1. TaN (P-6m2), free-standing 1.07 nm diameter [0001] nanowire, 24 atoms per repeat, as Ta12N12: RPBE on rescaled r²SCAN geometries (remark: this method missed its lab check on elements' work functions) work function 4.52 eV
2. amorphous SiO₂ with 4.1 OH groups/nm², surface O atom (bonded to Si, and to W of the adsorbate; 0.5 Å below the adsorbate-free surface's top heavy atom) beside reacted WF6 (split into F5W (on O) and F (on Si)), coverage 0.69 per nm²: r²SCAN on r²SCAN+rVV10 geometries (remark: one small patch, and a learned potential made the glass; the surface is metastable, as it has a lower form; other products may be lower) Bader charge of O (ground state) -1.28 e, Bader charge of O (with the core hole, counting its charge) -0.78 e
3. elementary step NH₂NH* + * → NHNH* + H* on Ir(211): optB88-vdW//rev-vdW-DF2 (remark: not checked against measurements) reaction energy (each species adsorbed separately) -0.60 eV
4. elementary step CHCHO* + * → C₂H₂* + O* on Mo(321): RPBE//rev-vdW-DF2 (remark: not checked against measurements) reaction energy (each species adsorbed separately) -1.77 eV